First-principles data

PBEsol predicts that a neutral calcium vacancy (site 2 of 3) in Ca<sub>3</sub>Y (P4/nmm, no. 129) (Ca-rich case, periodic cell with 32 atoms) has a defect formation energy of 1.39 eV.
PBEsol gives a neutral tantalum-on-ruthenium antisite in ordered Ta<sub>1.5</sub>Nb<sub>0.5</sub>WRu (Pmm2, no. 25) (32-atom simulation cell, with respect to the elemental phases) a defect formation energy of 0.56 eV.
SevenNet-0 (machine-learned potential) predicts that a neutral Li interstitial in Na2NiH4 (I4/mmm) (35-atom cell, from the pure elements) has a defect formation energy of 0.06 eV.
PET-OMAD-S (machine-learned potential) predicts that a neutral P-on-Cu antisite (site 2 of 2) in Zr2Cu2GeSiP2 (P-4m2) (32-atom cell, from the pure elements) has a defect formation energy of 2.34 eV.
HSE06+D3(BJ) predicts that a neutral N interstitial in Ta3MoS6Se2 (Imm2) (24-atom cell, from the pure elements) (remark: doubtful: it includes the strain energy of another functional's geometry) has a defect formation energy of 1.27 eV.
r2SCAN gives a neutral gallium vacancy in CaGaI<sub>3</sub> (C2/m, no. 12) (30-atom simulation cell, with respect to the elemental phases) a defect formation energy of 0.83 eV.
PBEsol gives a neutral Na vacancy (4-fold site) in Na2CaP2O7 (P-1) (48-atom cell, from the pure elements) a defect formation energy of 4.57 eV.
OFR2 gives a neutral palladium vacancy in PdAu<sub>3</sub>Al (C2/m, no. 12) (30-atom simulation cell, with respect to the elemental phases) (remark: doubtful: it includes the strain energy of another functional's geometry) a defect formation energy of 1.43 eV.
r2SCAN gives neutral interstitial nitrogen in In<sub>7</sub>Te (Fm-3m, no. 225) (Te-rich case, periodic cell with 32 atoms) a defect formation energy of 1.29 eV.
r²SCAN+rVV10 predicts that a neutral yttrium vacancy in YScB<sub>4</sub> (P6/mmm, no. 191) (24-atom simulation cell, with respect to the elemental phases) has a defect formation energy of 4.19 eV.
SG4 predicts that a neutral Ta vacancy in TaWRu6 (P4/mmm) (32-atom cell, from the pure elements) (remark: doubtful: it includes the strain energy of another functional's geometry) has a defect formation energy of 5.25 eV.
r2SCAN predicts that a neutral Sc vacancy in ScTi2PtN (I4/mcm) (30-atom cell, from the pure elements) has a defect formation energy of 3.99 eV.
HSE06 predicts that a neutral selenium vacancy (4-fold site) in SnZnSe<sub>2</sub> (Pmmn, no. 59) (32-atom simulation cell, with respect to the elemental phases) (remark: doubtful: it includes the strain energy of another functional's geometry) has a defect formation energy of 3.01 eV.
r²SCAN+rVV10 predicts that neutral interstitial boron in MnCo<sub>2</sub>Ga<sub>4</sub> (P4/mmm, no. 123) (28-atom simulation cell, with respect to the elemental phases) (remark: doubtful: it includes the strain energy of another functional's geometry) has a defect formation energy of 1.85 eV.
SevenNet-l3i5 (machine-learned potential) gives a neutral B interstitial in Hf2AgCu (P4mm) (32-atom cell, from the pure elements) a defect formation energy of 0.10 eV.
SevenNet-l3i5 (machine-learned potential) gives a neutral P vacancy (site 3 of 3) in TaNb7As3P5 (C2) (32-atom cell, from the pure elements) a defect formation energy of 3.51 eV.
PET-OMat-S (machine-learned potential) gives a neutral gallium-on-phosphorus antisite (site 1 of 4) in ordered In<sub>0.125</sub>Ga<sub>0.875</sub>P<sub>0.875</sub>As<sub>0.125</sub> (Cm, no. 8) (32-atom simulation cell, with respect to the elemental phases) a defect formation energy of 2.31 eV.
MACE-MPA-0 (machine-learned potential) gives neutral interstitial oxygen in MgIrP (P31m, no. 157) (27-atom simulation cell, with respect to the elemental phases) a defect formation energy of -0.12 eV.
PBEsol predicts that a neutral arsenic vacancy in CsNa<sub>2</sub>As (Pmmn, no. 59) (32-atom simulation cell, with respect to the elemental phases) has a defect formation energy of 2.42 eV.
HSE06 predicts that a neutral V-on-Ir antisite (site 1 of 2) in VCrIr6 (P-6m2) (24-atom cell, from the pure elements) (remark: doubtful: it includes the strain energy of another functional's geometry) has a defect formation energy of -0.32 eV.
r²SCAN+D3(BJ) gives a neutral zirconium-on-rhodium antisite (site 4 of 5) in ScZr<sub>3</sub>Rh<sub>12</sub> (P4/mmm, no. 123) (32-atom simulation cell, with respect to the elemental phases) a defect formation energy of -0.34 eV.
optB86b-vdW predicts that a neutral silicon vacancy (site 6 of 11) in Ge<sub>4</sub>Si<sub>11</sub>C (Pm, no. 6) (32-atom simulation cell, with respect to the elemental phases) (remark: doubtful: it includes the strain energy of another functional's geometry) has a defect formation energy of 1.40 eV.
vdW-DF3-opt1 gives a neutral germanium vacancy (site 1 of 14) in ordered Sn<sub>0.0625</sub>Ge<sub>0.875</sub>Si<sub>0.0625</sub> (R3m, no. 160) (48-atom simulation cell, with respect to the elemental phases) (remark: doubtful: it includes the strain energy of another functional's geometry) a defect formation energy of 2.34 eV.
PET-OMAD-S (machine-learned potential) gives a neutral vanadium vacancy (site 4 of 5) in V<sub>11</sub>Ir (C2/m, no. 12) (V-rich case, periodic cell with 24 atoms) a defect formation energy of 2.91 eV.
HSE06 predicts that a neutral magnesium vacancy in ordered Mg<sub>0.25</sub>Cd<sub>0.75</sub>O (Cmmm, no. 65) (32-atom simulation cell, with respect to the elemental phases) (remark: doubtful: it includes the strain energy of another functional's geometry) has a defect formation energy of 8.20 eV.
GAM gives a neutral niobium-on-tungsten antisite (next to 2 Nb and 6 W) in NbW<sub>5</sub>Mo<sub>2</sub> (C2/m, no. 12) (24-atom simulation cell, with respect to the elemental phases) (remark: doubtful: it includes the strain energy of another functional's geometry) a defect formation energy of -0.07 eV.
HSE06 gives a neutral germanium-on-carbon antisite in Y<sub>3</sub>GeC (Cmcm, no. 63) (30-atom simulation cell, with respect to the elemental phases) (remark: doubtful: it includes the strain energy of another functional's geometry) a defect formation energy of 0.16 eV.
r²SCAN+rVV10 gives a neutral arsenic vacancy (site 1 of 3) in Ga<sub>5</sub>AlAs<sub>6</sub> (P31m, no. 157) (36-atom simulation cell, with respect to the elemental phases) (remark: doubtful: it includes the strain energy of another functional's geometry) a defect formation energy of 3.89 eV.
SevenNet-0 (machine-learned potential) gives a neutral O interstitial in Ba2ScHfO6 (Fm-3m) (30-atom cell, from the pure elements) a defect formation energy of 0.89 eV.
r²SCAN+rVV10 predicts that a neutral Cu vacancy (next to 3 Al and 9 Cu) in NiCu2Al (Cm) (36-atom cell, from the pure elements) has a defect formation energy of 1.30 eV.
r2SCAN gives a neutral Ni vacancy (site 2 of 2) in CuNi2TeO6 (R3) (40-atom cell, from the pure elements) (remark: doubtful) a defect formation energy of 2.48 eV.
PBEsol predicts that a neutral Pt-on-Ge antisite (site 2 of 3) in Ba2Pt3CuGe4 (P-4m2) (30-atom cell, from the pure elements) has a defect formation energy of 1.05 eV.